| Formula | Symmetry | Theory | Formation energy [eV per atom] |
|---|---|---|---|
| TlBiCdBr6 | P-31c | r²SCAN+rVV10 | -0.91 |
| SrCuAl$_2$ | R3m, No. 160 | DFT (r2SCAN) | -0.27 |
| Mg$_4$Rh$_3$ | I4/mmm, No. 139 | DFT (r2SCAN) | -0.45 |
| Pd5HgAs | P4/mmm | DFT (r2SCAN) | -0.33 |
| Ba2MgAu | Amm2 | DFT (r2SCAN) | -0.39 |
| BaCu$_8$Mg$_2$V$_6$O$_{26}$ | Pm, No. 6 | r²SCAN+U | -1.93 |
| Mn$_2$SnCl$_6$ | P$\bar{3}$1m, No. 162 | r²SCAN+U+rVV10 | -1.45 |
| Zr3NiIrPtAl3 | P-6 | DFT (r2SCAN) | -0.95 |
| BiOF | Pbcm | DFT (r2SCAN) | -1.95 |
| Y$_5$CuPb$_3$ | P6$_3$/mcm, No. 193 | DFT (r2SCAN) | -0.65 |
| Ba$_3$La$_3$MgSe$_8$ | R$\bar{3}$m, No. 166 | r²SCAN+rVV10 | -2.16 |
| IrZnGa$_4$ | I4/mcm, No. 140 | DFT (r2SCAN) | -0.25 |
| LaSc$_2$MgAu$_4$ | R$\bar{3}$m, No. 166 | DFT (r2SCAN) | -0.79 |
| La$_2$Cu$_2$Si | C2/m, No. 12 | DFT (r2SCAN) | -0.41 |
| Nb$_4$MnRu$_3$ | P4/mmm, No. 123 | DFT (r2SCAN) | -0.17 |
| ordered LiInTe$_{0.5}$Se$_{1.5}$ | C2, No. 5 | r²SCAN+rVV10 | -0.95 |
| Fr2KPdF6 | I4/mmm | DFT (r2SCAN) | -2.47 |
| C$_2$H$_4$NaO$_6$P | P2/c, No. 13 | r²SCAN+rVV10 | -1.40 |
| Ni$_2$PdPt$_9$ | P4/mmm, No. 123 | DFT (r2SCAN) | -0.08 |
| orthorhombic Rb2UF8 | Imm2, orthorhombic | DFT (r2SCAN) | -3.41 |
| NbCoNi$_2$ | Amm2, No. 38 | DFT (r2SCAN) | -0.20 |
| orthorhombic SmCoO$_3$ | - | r²SCAN+U | -2.55 |
| G-phase Ti$_6$Ni$_{16}$Si$_7$ | - | DFT (r2SCAN) | -0.72 |
| Ba5Zn | C2/m | DFT (r2SCAN) | -0.05 |